TlBiS2 in R-3m
functional: r2SCAN meta-GGA
formation enthalpy: -0.49 eV atom⁻¹